Simulation summary

compound; space group; method; remark; bulk over shear modulus; longitudinal sound speed [km/s]; transverse sound speed [km/s]; mean sound speed [km/s]; Debye temperature [K]; minimum lattice thermal conductivity [W/(m K)]
Ta2Nb5W; I4/mmm; r2SCAN; metallic, and in good metals electrons carry most of the heat; 4.80; 4.61; 1.86; 2.11; 241; 0.68
FeGa8Lu2; P4/mmm; r2SCAN; metallic, and in good metals electrons carry most of the heat; 1.60; 4.24; 2.47; 2.74; 316; 0.77
Ca2O6TiW; P-1; r2SCAN+U; -; 2.66; 6.93; 3.47; 3.89; 510; 1.5
CsRbTeF6; P3; r2SCAN; -; 2.58; 2.93; 1.48; 1.66; 186; 0.46
CuRh2Sn4; R-3m; r2SCAN; metallic, and in good metals electrons carry most of the heat; 2.84; 4.27; 2.09; 2.35; 257; 0.64
Nb2Ni3Al; P63/mmc; r2SCAN; metallic, and in good metals electrons carry most of the heat; 2.06; 6.35; 3.44; 3.84; 482; 1.3
CuIn5La; P4/mmm; r2SCAN; metallic, and in good metals electrons carry most of the heat; 2.54; 3.46; 1.76; 1.97; 202; 0.46
CoNi5; Amm2; r2SCAN; metallic, and in good metals electrons carry most of the heat; 2.54; 6.07; 3.08; 3.45; 469; 1.4